Computed values

cubic Cu3AgCl4 (copper silver chloride) (space group P-43m, cubic); GGA-PBEsol; CBM effective mass: 0.18 m_e
monoclinic BiSbSeTe2 (space group P2/m, monoclinic), 2D sheet, 3L; r²SCAN; CBM effective mass: 0.10 m_e
rhombohedral Al2AsP (space group R3m, rhombohedral); PBE+D3(BJ); CBM effective mass: 0.32 m_e
orthorhombic Sc4InN5 (scandium indium nitride) (space group Immm, orthorhombic); r²SCAN; CBM effective mass: 0.34 m_e
orthorhombic Al3As2InPSb (space group Pmm2, orthorhombic); GGA-PBE; CBM effective mass: 0.10 m_e
rhombohedral BiSbSe2Te (space group R3m, rhombohedral); PBE+D3(BJ); CBM effective mass: 0.12 m_e
hexagonal InGaS2 (indium gallium sulfide) (space group P63mc, hexagonal), 2D sheet, 3L; r2SCAN+D3(BJ); CBM effective mass: 0.23 m_e
rhombohedral InAlO3 (indium aluminum oxide) (space group R32, rhombohedral); RPBE; CBM effective mass: 0.26 m_e